Computed values

Cd3BeTe4 (P-43m) by r2SCAN+rVV10 => energy of formation -0.47 eV/atom
AlVO₃ (P1̄, triclinic), u: 4.5, j: 0.57, bands: r2scan, kelvin: 600 by r2SCAN+DMFT on the frontier bands at 600 K with U = 4.5 eV and J = 0.57 eV => instantaneous local moment along one axis by DMFT on the frontier bands 1.99 μB
K3NS2O6·H2O (P-1) by r2SCAN => net moment 0.00 μB/atom
CrMnB₃ (Cmcm, orthorhombic) by PBEsol => bulk modulus 305 GPa